Relaxed structures from a DFT study of atomic Si adsorbed on Si-terminated NbSi2(10-12) precovered with 13.7 Si per nm²

They can include metastable forms and reference structures, such as a clean host or a free molecule. Learned potentials proposed many of the starting structures, and made any amorphous part.

A slab (Nb27Si82), relaxed in rev-vdW-DF2 with the first 45 atoms held:
109
Lattice="14.3393 0 0 -4.658 10.7008 0 0 0 25" pbc="T T F"
Si 10.837 1.617 6
Si 6.56 2.243 6.037
Si -0.275 5.184 6
Si 9.787 5.81 6.037
Si 2.952 8.751 6
Si -1.325 9.377 6.037
Si 13.782 0.504 6.487
Si 2.67 4.071 6.487
Si 5.897 7.638 6.487
Nb 8.364 0.541 6.881
Si 4.105 1.081 6.863
Nb 11.592 4.108 6.881
Si 7.332 4.648 6.863
Nb 0.479 7.674 6.881
Si 10.559 8.215 6.863
Nb 0.284 2.986 7.313
Nb 3.511 6.553 7.313
Nb 6.738 10.12 7.313
Nb 1.702 0.082 7.744
Nb 4.929 3.648 7.744
Nb 8.156 7.215 7.744
Si 9.119 3.031 7.763
Si -1.993 6.598 7.763
Si 1.234 10.165 7.763
Si 12.238 1.901 8.138
Si 1.126 5.468 8.138
Si 4.353 9.035 8.138
Si 6.803 2.023 8.588
Si 2.526 2.649 8.626
Si 10.03 5.59 8.588
Si 5.753 6.216 8.626
Si -1.082 9.157 8.588
Si 8.981 9.783 8.626
Si 9.748 0.911 9.076
Si -1.364 4.478 9.076
Si 1.863 8.045 9.076
Nb 4.331 0.947 9.47
Si 0.071 1.487 9.451
Nb 7.558 4.514 9.47
Si 3.298 5.054 9.451
Nb 10.785 8.081 9.47
Si 6.525 8.621 9.451
Nb 10.589 3.393 9.901
Nb -0.523 6.96 9.901
Nb 2.704 10.526 9.901
Nb 11.999 0.48 10.309
Si 5.07 3.424 10.309
Si 8.331 7.024 10.329
Nb 4.115 7.628 10.309
Si -2.806 10.557 10.328
Nb 0.889 4.062 10.354
Si 8.207 2.274 10.693
Si 11.463 5.848 10.696
Si 0.314 9.425 10.693
Si 5.955 5.99 11.148
Si 2.774 2.416 11.206
Si 12.857 3.064 11.172
Si 1.73 6.627 11.155
Si 9.249 9.567 11.176
Si 4.93 10.159 11.18
Si 8.988 4.915 11.603
Si 5.748 1.337 11.676
Si -2.153 8.42 11.666
Si 10.43 1.877 12.103
Nb 3.544 4.949 12.069
Si -0.738 5.478 12.116
Nb 6.749 8.492 12.133
Si 2.493 9.027 12.09
Nb 0.311 1.339 12.154
Nb 3.354 0.197 12.442
Nb 6.56 3.805 12.405
Nb 9.761 7.369 12.513
Si 12.252 0.176 12.866
Si 1.233 3.795 12.905
Nb 11.185 4.415 12.88
Si 4.217 7.47 12.895
Nb 0.092 8.018 12.891
Nb 7.992 0.843 12.957
Si 7.497 6.167 13.134
Si 4.279 2.666 13.25
Si -3.557 9.717 13.376
Si 8.848 3.265 13.451
Si 12.709 2.481 13.642
Si 1.017 10.412 13.56
Si 1.718 6.031 13.665
Si -2.239 6.769 13.664
Si 5.352 10.131 13.793
Si 8.453 8.77 14.349
Si 4.465 5.61 14.491
Si 5.979 7.708 14.589
Si 1.485 2.175 14.672
Si 14.033 0.493 14.791
Si 6.723 4.724 14.934
Si -1.64 9.777 14.858
Si 1.61 7.938 15.107
Si 3.712 1.382 15.211
Si 3.282 9.636 15.228
Si 12.102 4.065 15.43
Si 9.757 4.216 15.439
Si 8.569 6.332 15.368
Si 6.606 0.834 15.538
Si 8.736 1.893 15.46
Si 0.899 4.46 15.489
Si -0.824 7.612 15.453
Si 10.693 0.588 15.807
Si 2.676 5.954 16.089
Si 12.662 1.805 16.28
Si 5.256 9.111 16.426
Si -0.883 5.485 16.747

A slab (Nb27Si82), relaxed in rev-vdW-DF2 with the first 45 atoms held:
109
Lattice="14.3393 0 0 -4.658 10.7008 0 0 0 25" pbc="T T F"
Si 10.837 1.617 6
Si 6.56 2.243 6.037
Si -0.275 5.184 6
Si 9.787 5.81 6.037
Si 2.952 8.751 6
Si -1.325 9.377 6.037
Si 13.782 0.504 6.487
Si 2.67 4.071 6.487
Si 5.897 7.638 6.487
Nb 8.364 0.541 6.881
Si 4.105 1.081 6.863
Nb 11.592 4.108 6.881
Si 7.332 4.648 6.863
Nb 0.479 7.674 6.881
Si 10.559 8.215 6.863
Nb 0.284 2.986 7.313
Nb 3.511 6.553 7.313
Nb 6.738 10.12 7.313
Nb 1.702 0.082 7.744
Nb 4.929 3.648 7.744
Nb 8.156 7.215 7.744
Si 9.119 3.031 7.763
Si -1.993 6.598 7.763
Si 1.234 10.165 7.763
Si 12.238 1.901 8.138
Si 1.126 5.468 8.138
Si 4.353 9.035 8.138
Si 6.803 2.023 8.588
Si 2.526 2.649 8.626
Si 10.03 5.59 8.588
Si 5.753 6.216 8.626
Si -1.082 9.157 8.588
Si 8.981 9.783 8.626
Si 9.748 0.911 9.076
Si -1.364 4.478 9.076
Si 1.863 8.045 9.076
Nb 4.331 0.947 9.47
Si 0.071 1.487 9.451
Nb 7.558 4.514 9.47
Si 3.298 5.054 9.451
Nb 10.785 8.081 9.47
Si 6.525 8.621 9.451
Nb 10.589 3.393 9.901
Nb -0.523 6.96 9.901
Nb 2.704 10.526 9.901
Nb 11.993 0.491 10.314
Si 5.093 3.439 10.316
Nb 0.89 4.055 10.333
Si 8.307 6.992 10.313
Si -2.805 10.562 10.303
Nb 4.119 7.633 10.394
Si 8.207 2.276 10.724
Si 11.456 5.845 10.695
Si 0.315 9.425 10.701
Si 12.852 3.054 11.14
Si 9.241 9.575 11.133
Si 2.793 2.437 11.172
Si 5.977 5.981 11.196
Si 1.73 6.64 11.182
Si 4.946 10.151 11.185
Si 9.002 4.847 11.615
Si -2.126 8.433 11.627
Si 5.763 1.339 11.668
Nb 0.309 1.33 12.107
Si 10.395 1.904 12.129
Nb 3.507 4.935 12.072
Si -0.716 5.442 12.075
Si 2.467 9.031 12.069
Nb 6.78 8.47 12.176
Nb 3.333 0.228 12.401
Nb 6.594 3.791 12.43
Nb 9.804 7.387 12.411
Si 12.239 0.173 12.864
Si 1.228 3.731 12.868
Nb 11.188 4.446 12.932
Nb 0.061 8.008 12.928
Nb 7.983 0.831 12.973
Si 7.6 6.159 13.149
Si 4.35 7.442 13.062
Si 4.294 2.671 13.268
Si -3.565 9.729 13.277
Si 12.697 2.454 13.535
Si 0.961 10.404 13.541
Si -2.171 6.783 13.62
Si 8.846 3.257 13.679
Si 1.626 5.944 13.682
Si 5.384 10.101 13.811
Si 8.538 8.64 14.371
Si 1.481 1.945 14.509
Si 4.343 5.4 14.536
Si 13.932 0.324 14.74
Si -1.589 9.744 14.721
Si 6.329 7.554 14.769
Si 3.361 9.106 14.866
Si 6.735 4.805 14.954
Si 10.158 6.77 14.952
Si 3.693 1.329 15.193
Si 0.704 4.138 15.314
Si 1.389 7.736 15.255
Si 12.565 3.831 15.467
Si 10.196 4.489 15.451
Si 6.665 0.274 15.558
Si 8.497 1.728 15.579
Si -1.071 7.638 15.636
Si 10.569 0.554 15.864
Si 2.426 5.694 16.156
Si 12.67 1.561 16.392
Si 5.212 9.007 16.353
Si 8.248 3.858 16.694

A slab (Nb27Si82), relaxed in rev-vdW-DF2 with the first 45 atoms held:
109
Lattice="14.3393 0 0 -4.658 10.7008 0 0 0 25" pbc="T T F"
Si 10.837 1.617 6
Si 6.56 2.243 6.037
Si -0.275 5.184 6
Si 9.787 5.81 6.037
Si 2.952 8.751 6
Si -1.325 9.377 6.037
Si 13.782 0.504 6.487
Si 2.67 4.071 6.487
Si 5.897 7.638 6.487
Nb 8.364 0.541 6.881
Si 4.105 1.081 6.863
Nb 11.592 4.108 6.881
Si 7.332 4.648 6.863
Nb 0.479 7.674 6.881
Si 10.559 8.215 6.863
Nb 0.284 2.986 7.313
Nb 3.511 6.553 7.313
Nb 6.738 10.12 7.313
Nb 1.702 0.082 7.744
Nb 4.929 3.648 7.744
Nb 8.156 7.215 7.744
Si 9.119 3.031 7.763
Si -1.993 6.598 7.763
Si 1.234 10.165 7.763
Si 12.238 1.901 8.138
Si 1.126 5.468 8.138
Si 4.353 9.035 8.138
Si 6.803 2.023 8.588
Si 2.526 2.649 8.626
Si 10.03 5.59 8.588
Si 5.753 6.216 8.626
Si -1.082 9.157 8.588
Si 8.981 9.783 8.626
Si 9.748 0.911 9.076
Si -1.364 4.478 9.076
Si 1.863 8.045 9.076
Nb 4.331 0.947 9.47
Si 0.071 1.487 9.451
Nb 7.558 4.514 9.47
Si 3.298 5.054 9.451
Nb 10.785 8.081 9.47
Si 6.525 8.621 9.451
Nb 10.589 3.393 9.901
Nb -0.523 6.96 9.901
Nb 2.704 10.526 9.901
Nb 11.995 0.485 10.311
Si 5.088 3.438 10.32
Nb 0.883 4.06 10.329
Si 8.315 7.015 10.318
Nb 4.119 7.628 10.341
Si -2.807 10.558 10.319
Si 8.207 2.279 10.707
Si 11.458 5.845 10.705
Si 0.323 9.425 10.699
Si 2.779 2.429 11.171
Si 12.856 3.051 11.178
Si 5.962 5.993 11.191
Si 1.726 6.647 11.163
Si 9.239 9.566 11.153
Si 4.941 10.162 11.178
Si 8.988 4.892 11.597
Si -2.127 8.433 11.641
Si 5.756 1.356 11.678
Nb 3.499 4.937 12.018
Nb 0.305 1.325 12.122
Si 10.427 1.896 12.126
Si -0.737 5.473 12.1
Si 2.507 9.002 12.116
Nb 6.775 8.492 12.158
Nb 3.349 0.232 12.406
Nb 6.535 3.822 12.456
Nb 9.803 7.353 12.452
Si 1.219 3.756 12.846
Si 12.254 0.185 12.881
Nb 11.174 4.444 12.924
Nb 0.085 8.016 12.909
Nb 7.995 0.851 12.96
Si 4.313 7.449 12.98
Si 7.515 6.162 13.134
Si 4.251 2.682 13.25
Si -3.557 9.701 13.302
Si 8.839 3.28 13.504
Si 1.672 5.976 13.645
Si 0.999 10.425 13.552
Si 12.704 2.507 13.682
Si -2.22 6.779 13.758
Si 5.363 10.113 13.793
Si 4.361 5.393 14.419
Si 8.521 8.624 14.398
Si 1.455 2.045 14.529
Si 13.977 0.335 14.743
Si 6.236 7.615 14.743
Si -1.648 9.868 14.772
Si 9.882 6.48 14.981
Si 3.676 1.426 15.224
Si 6.692 5.139 15.19
Si 1.579 7.819 15.197
Si 3.31 9.505 15.158
Si 0.643 4.236 15.272
Si 8.705 1.842 15.447
Si 12.419 4.385 15.414
Si 9.915 4.117 15.487
Si -0.809 7.851 15.543
Si 6.634 0.697 15.565
Si 10.732 0.646 15.783
Si 12.718 1.907 16.139
Si 2.474 5.692 16.068
Si 5.315 9.148 16.372
Si -2.519 6.497 16.539

A slab (Nb27Si82), relaxed in rev-vdW-DF2 with the first 45 atoms held:
109
Lattice="14.3393 0 0 -4.658 10.7008 0 0 0 25" pbc="T T F"
Si 10.837 1.617 6
Si 6.56 2.243 6.037
Si -0.275 5.184 6
Si 9.787 5.81 6.037
Si 2.952 8.751 6
Si -1.325 9.377 6.037
Si 13.782 0.504 6.487
Si 2.67 4.071 6.487
Si 5.897 7.638 6.487
Nb 8.364 0.541 6.881
Si 4.105 1.081 6.863
Nb 11.592 4.108 6.881
Si 7.332 4.648 6.863
Nb 0.479 7.674 6.881
Si 10.559 8.215 6.863
Nb 0.284 2.986 7.313
Nb 3.511 6.553 7.313
Nb 6.738 10.12 7.313
Nb 1.702 0.082 7.744
Nb 4.929 3.648 7.744
Nb 8.156 7.215 7.744
Si 9.119 3.031 7.763
Si -1.993 6.598 7.763
Si 1.234 10.165 7.763
Si 12.238 1.901 8.138
Si 1.126 5.468 8.138
Si 4.353 9.035 8.138
Si 6.803 2.023 8.588
Si 2.526 2.649 8.626
Si 10.03 5.59 8.588
Si 5.753 6.216 8.626
Si -1.082 9.157 8.588
Si 8.981 9.783 8.626
Si 9.748 0.911 9.076
Si -1.364 4.478 9.076
Si 1.863 8.045 9.076
Nb 4.331 0.947 9.47
Si 0.071 1.487 9.451
Nb 7.558 4.514 9.47
Si 3.298 5.054 9.451
Nb 10.785 8.081 9.47
Si 6.525 8.621 9.451
Nb 10.589 3.393 9.901
Nb -0.523 6.96 9.901
Nb 2.704 10.526 9.901
Nb 11.988 0.484 10.347
Si 5.094 3.433 10.334
Nb 0.881 4.074 10.338
Si 8.316 7.003 10.314
Nb 4.117 7.636 10.336
Si -2.809 10.541 10.311
Si 8.207 2.278 10.721
Si 11.473 5.837 10.706
Si 0.326 9.433 10.703
Si 2.753 2.429 11.129
Si 12.858 3.05 11.138
Si 5.923 5.95 11.164
Si 1.723 6.65 11.157
Si 9.23 9.567 11.159
Si 4.927 10.154 11.185
Si 9.03 4.846 11.592
Si -2.118 8.416 11.637
Si 5.774 1.328 11.671
Nb 0.33 1.335 12.122
Si 10.403 1.905 12.106
Nb 3.501 4.945 12.052
Si -0.731 5.509 12.126
Nb 6.746 8.467 12.144
Si 2.503 9.044 12.13
Nb 3.339 0.231 12.393
Nb 6.594 3.783 12.515
Nb 9.811 7.35 12.452
Si 1.178 3.832 12.882
Nb 11.214 4.445 12.949
Nb 0.086 8.071 12.925
Si 12.196 0.16 12.975
Nb 7.997 0.871 13.017
Si 7.544 6.179 13.007
Si 4.203 7.411 12.974
Si 4.223 2.685 13.168
Si -3.591 9.684 13.301
Si 12.793 2.493 13.512
Si 8.915 3.309 13.604
Si 0.975 10.495 13.637
Si 1.783 6.101 13.685
Si -2.178 6.787 13.735
Si 5.296 10.043 13.799
Si 8.487 8.672 14.381
Si 1.588 2.007 14.464
Si 4.237 5.289 14.601
Si 6.005 7.44 14.679
Si -1.622 9.687 14.697
Si 14.051 0.348 14.763
Si 9.45 6.241 14.841
Si 3.738 1.229 15.147
Si 7.217 5.098 15.068
Si 5.632 3.301 15.155
Si 1.467 7.956 15.193
Si 0.814 4.24 15.283
Si 3.209 9.705 15.252
Si -1.603 3.878 15.413
Si 6.737 1.103 15.6
Si 8.985 1.922 15.58
Si 10.285 4.139 15.57
Si -0.975 7.653 15.631
Si 10.952 0.602 15.704
Si 2.409 5.882 16.154
Si 5.33 9.179 16.254
Si 12.951 1.646 16.461

A slab (Nb27Si82), relaxed in rev-vdW-DF2 with the first 45 atoms held:
109
Lattice="14.3393 0 0 -4.658 10.7008 0 0 0 25" pbc="T T F"
Si 10.837 1.617 6
Si 6.56 2.243 6.037
Si -0.275 5.184 6
Si 9.787 5.81 6.037
Si 2.952 8.751 6
Si -1.325 9.377 6.037
Si 13.782 0.504 6.487
Si 2.67 4.071 6.487
Si 5.897 7.638 6.487
Nb 8.364 0.541 6.881
Si 4.105 1.081 6.863
Nb 11.592 4.108 6.881
Si 7.332 4.648 6.863
Nb 0.479 7.674 6.881
Si 10.559 8.215 6.863
Nb 0.284 2.986 7.313
Nb 3.511 6.553 7.313
Nb 6.738 10.12 7.313
Nb 1.702 0.082 7.744
Nb 4.929 3.648 7.744
Nb 8.156 7.215 7.744
Si 9.119 3.031 7.763
Si -1.993 6.598 7.763
Si 1.234 10.165 7.763
Si 12.238 1.901 8.138
Si 1.126 5.468 8.138
Si 4.353 9.035 8.138
Si 6.803 2.023 8.588
Si 2.526 2.649 8.626
Si 10.03 5.59 8.588
Si 5.753 6.216 8.626
Si -1.082 9.157 8.588
Si 8.981 9.783 8.626
Si 9.748 0.911 9.076
Si -1.364 4.478 9.076
Si 1.863 8.045 9.076
Nb 4.331 0.947 9.47
Si 0.071 1.487 9.451
Nb 7.558 4.514 9.47
Si 3.298 5.054 9.451
Nb 10.785 8.081 9.47
Si 6.525 8.621 9.451
Nb 10.589 3.393 9.901
Nb -0.523 6.96 9.901
Nb 2.704 10.526 9.901
Nb 11.999 0.484 10.323
Si 5.093 3.433 10.324
Nb 0.884 4.063 10.344
Si 8.316 7.005 10.311
Si -2.797 10.557 10.313
Nb 4.113 7.63 10.352
Si 8.205 2.28 10.709
Si 11.457 5.834 10.72
Si 0.319 9.427 10.703
Si 9.252 9.575 11.143
Si 2.793 2.444 11.175
Si 12.846 3.06 11.157
Si 5.956 5.974 11.158
Si 1.725 6.637 11.173
Si 4.936 10.167 11.176
Si 9.007 4.861 11.593
Si -2.12 8.416 11.646
Si 5.757 1.347 11.679
Nb 0.313 1.338 12.11
Si 10.404 1.893 12.101
Nb 3.523 4.945 12.062
Si -0.749 5.482 12.12
Nb 6.747 8.483 12.12
Si 2.482 9.021 12.098
Nb 3.344 0.235 12.411
Nb 6.584 3.808 12.456
Nb 9.788 7.369 12.472
Si 12.216 0.179 12.904
Nb 8.007 0.831 12.945
Si 1.204 3.775 12.878
Nb 0.087 8.026 12.926
Nb 11.176 4.439 12.984
Si 4.297 7.483 12.99
Si 7.532 6.189 13.066
Si 4.28 2.681 13.267
Si -3.556 9.721 13.317
Si 8.832 3.256 13.533
Si 12.761 2.487 13.557
Si 1.003 10.431 13.57
Si 1.699 5.995 13.686
Si -2.208 6.777 13.756
Si 5.358 10.101 13.828
Si 8.443 8.741 14.294
Si 1.565 1.971 14.455
Si 4.297 5.546 14.511
Si 13.99 0.352 14.731
Si 6.247 7.614 14.683
Si -1.546 9.762 14.722
Si 9.545 6.347 14.788
Si 6.819 5.033 15.034
Si 3.288 9.354 15.108
Si 3.756 1.343 15.212
Si 1.41 7.807 15.233
Si 0.74 4.164 15.296
Si 8.849 1.696 15.393
Si 12.566 3.886 15.458
Si 10.006 3.95 15.53
Si 6.725 0.625 15.57
Si -1.036 7.679 15.649
Si 10.836 0.491 15.847
Si 2.427 5.763 16.155
Si 5.279 9.045 16.349
Si 12.863 1.627 16.44
Si 8.599 5.5 16.764
